First-principles data

When the (001) surface plane of Sr3Zn2Sn2 [Immm] is calculated with r²SCAN (remark: on (001), N next to Sr, H to Sn and Sr), the r2SCAN NH3* dissociation barrier is 0.97 eV, the r2SCAN activation energy for NH3 dissociation from the gas phase is 0.31 eV and the TS energy for NH3 bond scission calculated with the r2SCAN meta-GGA is 0.31 eV.

We ran r²SCAN on the (001) surface plane of Ba5Hg3O [P4/nmm] (remark: on the BaO side of (001), N next to Ba, H to Ba and O) and found that its r2SCAN NH3* dissociation barrier is 0.19 eV and its TS energy for NH3 bond scission calculated with the r2SCAN meta-GGA is -0.37 eV.

We ran r²SCAN on the (-121) surface plane of La5NSe4 [P-1] (remark: on (−121), N next to La, H to La and N) and found that its r2SCAN NH3* dissociation barrier is 0.45 eV and its TS energy for NH3 bond scission calculated with the r2SCAN meta-GGA is -0.33 eV.

When the (110) surface of Zr3Ni3Sb4 [I-43d] is calculated with r²SCAN (remark: on (110), nearest to Ni and Zr), the r2SCAN NH3* dissociation barrier is 0.98 eV, the TS energy for NH3 bond scission calculated with the r2SCAN meta-GGA is -0.45 eV and the r2SCAN dissociative adsorption energy of NH3 (adjacent fragments) is -1.45 eV.

We ran r²SCAN on the (112) surface plane of UCo2AsN [Cmcm] (remark: on (112), N next to U, H to Co and U) and found that its r2SCAN NH3* dissociation barrier is 0.88 eV, its TS energy for NH3 bond scission calculated with the r2SCAN meta-GGA is -0.07 eV and its r2SCAN dissociative adsorption energy of NH3 (adjacent fragments) is -1.15 eV.

We ran r²SCAN on the (10-12) surface of La2HfN3 [P-3m1] (remark: on (10−12), N next to Hf, H to Hf and N) and found that its r2SCAN NH3* dissociation barrier is 0.34 eV and its TS energy for NH3 bond scission calculated with the r2SCAN meta-GGA is -0.41 eV.

When the (241) surface plane of Nd4SmTbTa2N8 [C2/m] is calculated with r²SCAN (remark: on (241), N next to Nd, H to N and Nd), the r2SCAN NH3* dissociation barrier is 0.43 eV.

When the (110) surface plane of TiFe2Ni8Ga4Ge [P4/mmm] is calculated with r²SCAN (remark: on the TiNi4Ga2Ge side of (110), N next to Ti, H to Ni and Ti), the r2SCAN NH3* dissociation barrier is 1.03 eV and the TS energy for NH3 bond scission calculated with the r2SCAN meta-GGA is -0.35 eV.

We ran r²SCAN on the (001) surface plane of Tb2PbO [P4/nmm] (remark: on (001), N next to Tb, H to Pb and Tb) and found that its r2SCAN NH3* dissociation barrier is 1.55 eV, its r2SCAN activation energy for NH3 dissociation from the gas phase is 0.59 eV, its r2SCAN dissociative adsorption energy of NH3 (adjacent fragments) is 0.47 eV and its TS energy for NH3 bond scission calculated with the r2SCAN meta-GGA is 0.59 eV.

We ran r²SCAN on the (21-1) surface of HfNbO4 [P21/c] (remark: on (21−1), N next to Hf, H to O) and found that its r2SCAN NH3* dissociation barrier is 0.41 eV, its TS energy for NH3 bond scission calculated with the r2SCAN meta-GGA is -0.91 eV and its r2SCAN dissociative adsorption energy of NH3 (adjacent fragments) is -1.02 eV.

We ran r²SCAN on the (001) surface plane of thorium diarsenide (ThAs2) [P21/m] (remark: on (001), N next to Th, H to As and Th) and found that its r2SCAN NH3* dissociation barrier is 1.46 eV, its r2SCAN activation energy for NH3 dissociation from the gas phase is 0.46 eV and its TS energy for NH3 bond scission calculated with the r2SCAN meta-GGA is 0.46 eV.

When the (31-2) surface plane of Nd5NSe4 [C2/m] is calculated with r²SCAN (remark: on (31−2), N next to Nd, H to N and Nd), the r2SCAN NH3* dissociation barrier is 0.61 eV and the TS energy for NH3 bond scission calculated with the r2SCAN meta-GGA is -0.23 eV.

When the (31-2) surface plane of Sc4SeS4 [C2/m] is calculated with r²SCAN (remark: on (31−2), N next to Sc, H to S), the r2SCAN NH3* dissociation barrier is 1.64 eV, the r2SCAN activation energy for NH3 dissociation from the gas phase is 0.56 eV, the r2SCAN dissociative adsorption energy of NH3 (adjacent fragments) is 0.52 eV and the TS energy for NH3 bond scission calculated with the r2SCAN meta-GGA is 0.56 eV.

We ran r²SCAN on the (10-110) surface plane of Y2Hf3CN4 [R-3m] (remark: on (1 0 −1 10), N next to Y, H to N and Y) and found that its r2SCAN NH3* dissociation barrier is 0.50 eV and its TS energy for NH3 bond scission calculated with the r2SCAN meta-GGA is -0.25 eV.

We ran r²SCAN on the (100) surface plane of BaSrGe [Pnma] (remark: on (100), N next to Ba and Sr, H to Ba, Ge and Sr) and found that its r2SCAN NH3* dissociation barrier is 0.65 eV and its TS energy for NH3 bond scission calculated with the r2SCAN meta-GGA is -0.03 eV.

We ran r²SCAN on the (311) surface plane of CaEu2As4 [Fdd2] (remark: on the As side of (311), N next to Ca and Eu, H to As and Ca) and found that its r2SCAN NH3* dissociation barrier is 1.06 eV, its r2SCAN activation energy for NH3 dissociation from the gas phase is 0.09 eV and its TS energy for NH3 bond scission calculated with the r2SCAN meta-GGA is 0.09 eV.

We ran r²SCAN on the (001) surface plane of Fe14CoAl [Cmmm] (remark: on the Fe side of (001), next to Fe) and found that its r2SCAN NH3* dissociation barrier is 0.73 eV, its r2SCAN activation energy for NH3 dissociation from the gas phase is 0.10 eV, its r2SCAN dissociative adsorption energy of NH3 (adjacent fragments) is -1.36 eV and its TS energy for NH3 bond scission calculated with the r2SCAN meta-GGA is 0.1 eV.

We ran r²SCAN on the (001) surface plane of Y5CSe4 [I4/m] (remark: on (001), N next to Y, H to C and Y) and found that its r2SCAN NH3* dissociation barrier is 0.67 eV and its TS energy for NH3 bond scission calculated with the r2SCAN meta-GGA is -0.25 eV.

We ran r²SCAN on the (121) surface plane of Ba3PbO [Imma] (remark: on (121), N next to Ba, H to Ba and O) and found that its r2SCAN NH3* dissociation barrier is 0.13 eV and its TS energy for NH3 bond scission calculated with the r2SCAN meta-GGA is -0.38 eV.

We ran r²SCAN on the (110) surface plane of Mn5Si2 [P41212] (remark: on (110), next to Mn) and found that its r2SCAN NH3* dissociation barrier is 1.13 eV, its r2SCAN activation energy for NH3 dissociation from the gas phase is 0.13 eV, its r2SCAN dissociative adsorption energy of NH3 (adjacent fragments) is -1.00 eV and its TS energy for NH3 bond scission calculated with the r2SCAN meta-GGA is 0.13 eV.

When the (110) surface plane of Hf3Ni3Sb4 [I-43d] is calculated with r²SCAN (remark: on (110), N next to Hf, H to Hf and Ni), the r2SCAN NH3* dissociation barrier is 0.96 eV, the TS energy for NH3 bond scission calculated with the r2SCAN meta-GGA is -0.57 eV and the r2SCAN dissociative adsorption energy of NH3 (adjacent fragments) is -1.62 eV.

We ran r²SCAN on the (101) surface plane of Fe5Sn7 [I4mm] (remark: on the first side of (101), next to Fe) and found that its r2SCAN NH3* dissociation barrier is 1.06 eV and its TS energy for NH3 bond scission calculated with the r2SCAN meta-GGA is -0.04 eV.

We ran r²SCAN on the (111) surface plane of CaLaCoCuGe2N2 [Pmm2] (remark: on the second side of (111), N next to La, H to Ca, La and N) and found that its r2SCAN NH3* dissociation barrier is 0.61 eV and its TS energy for NH3 bond scission calculated with the r2SCAN meta-GGA is -0.14 eV.

We ran r²SCAN on the (010) surface plane of Ca3Eu2C3P2 [Pnma] (remark: on (010), N next to Ca and Eu, H to Ca, Eu and P) and found that its r2SCAN NH3* dissociation barrier is 0.52 eV and its TS energy for NH3 bond scission calculated with the r2SCAN meta-GGA is -0.66 eV.